Computed values

PtAuSn4 (space group P4/mmm) by PBEsol -> elastic constant C33 126.9 GPa, elastic constant C44 7.18 GPa, polycrystalline Poisson's ratio ν (Hill average) 0.431, longitudinal acoustic velocity (polycrystalline average) 3.273 km s⁻¹, S-wave velocity of the polycrystalline material 1.142 km s⁻¹, Debye temperature ΘD from the average sound velocity 134.7 K
ordered Hf0.5Ti0.5Se2 (1 1 0) (space group Imma, orthorhombic), 5.2 Å film by PBEsol -> ionization potential (IP) 5.56 eV
CrWCo10 (space group Cm) by r²SCAN (remark: doubtful) -> net magnetic moment μ 1.16 μB per atom
ScTi7As8 (scandium titanium arsenide) (space group Cm, monoclinic) by BEEF-vdW (remark: doubtful: it includes the strain energy of another functional's geometry) -> excess enthalpy over a mechanical mixture of P63/mmc ScAs and P63/mmc TiAs 11.35 meV/atom
Al2InPSb2 (space group Imm2, orthorhombic) by PET-OMat-S+D3(BJ) (machine-learned potential) -> volume 27.6 A^3/atom
InSe3 (indium selenide) (space group P1, triclinic), freestanding sheet, 2 layers by HISS -> calculated band gap Eg 1.97 eV
AgAuTe (silver gold telluride) (space group C2/m, monoclinic) by PET-OMat-S (machine-learned potential) (remark: doubtful: it relaxed to a cell whose proportions differ from the given one's by over 8%; without LO-TO splitting) -> ω_max(Γ) 178 cm⁻¹
NiI3 (nickel iodide) (space group P321, trigonal) by MACE-MPA-0 (machine-learned potential) -> E_f -0.13 eV atom⁻¹
Hf3ZrBi2As2 (space group P3m1) by WC -> electronic density of states near the Fermi level (within about 0.2 eV) 0.263 states/eV per atom
Ti4NbNi3Ge4 (titanium niobium nickel germanide) (space group Pm, monoclinic), neutral Ni vacancy (3-fold site), 24-atom cell by r²SCAN -> electronic density of states near the Fermi level (within about 0.4 eV) 0.680 states/eV per atom
Li12BiSb3 (lithium bismuth antimonide) (space group Imm2, orthorhombic) by PBEsol -> crystallographic density Dx 3.487 g/cm^3, ⟨dNN⟩ 2.692 Å, length of lattice vector a 4.667 Å, lattice parameter b 16.60 Å, lattice constant c 8.083 Å, average distance d_avg from Bi to the 11 nearest atoms 2.907 Å
Ni5Si (nickel silicide), (010)-oriented slab, about 11 Å thick, with Co for the outermost Ni by HSE12s (remark: doubtful) -> work function φ 4.02 eV
YPdBC (space group P4/nmm), (100) surface, 5.6 Å film by PET-MAD-S 1.6 (machine-learned potential) -> surface energy per unit area 1.93 J m⁻²
L12 Pt3Fe (space group Pm-3m, cubic), Sc incorporated on the Pt sublattice, 16.7% Sc by rev-vdW-DF2 (remark: not the ground state) -> electronic density of states near the Fermi level (within about 0.4 eV) 0.940 states/eV per atom, degree of spin polarisation around EF -49.43 %, cell spin magnetic moment 6.647 μB, highest spin magnetic moment among all atomic sites 2.845 μB
La5Ag (space group P4/mmm), Cu substituting for Ag, 1 in 4 by r²SCAN -> substitution energy E_sub 0.36 eV
In3AsSb2 (space group C2/m), (100) surface, 9.1 Å film by r²SCAN -> electronic density of states near the Fermi level (within about 0.2 eV) 0.386 states/eV per atom